Calculated properties

* WFeB2 [Amm2]: DFT-r2SCAN minimum B–B interatomic distance 1.83 angstrom, shortest Fe–B bond length 2.23 angstrom, shortest W–B bond length 2.27 angstrom
* Zr3Pd2Al7 [R-3m]: DFT-r2SCAN shortest Pd–Al bond length 2.56 angstrom, minimum Al–Al interatomic distance 2.60 angstrom, shortest Zr–Pd bond length 3.06 angstrom, shortest Zr–Al bond length 3.07 angstrom
* Ba3Sr [P2/m]: DFT-r2SCAN minimum Ba–Ba interatomic distance 4.27 angstrom, shortest Ba–Sr bond length 4.33 angstrom, minimum Sr–Sr interatomic distance 4.34 angstrom
* CaMg3 [Cmcm]: DFT-r2SCAN minimum Mg–Mg interatomic distance 3.24 angstrom, shortest Ca–Mg bond length 3.36 angstrom
* Cs2PbV2O7 [R-3m]: DFT-r2SCAN shortest V–O bond length 1.69 angstrom, shortest Pb–O bond length 2.52 angstrom, shortest Cs–O bond length 3.23 angstrom
* Bi3BS6 [Cmc21]: DFT-r2SCAN shortest B–S bond length 1.92 angstrom, shortest Bi–S bond length 2.68 angstrom
* FrTlNiF6 [Imma]: r2SCAN+U shortest Ni–F bond length 1.95 angstrom, shortest Tl–F bond length 2.15 angstrom, shortest Fr–F bond length 3.16 angstrom
* FeNi2Zn [Pmmm]: DFT-r2SCAN shortest Fe–Ni bond length 2.48 angstrom, shortest Ni–Zn bond length 2.51 angstrom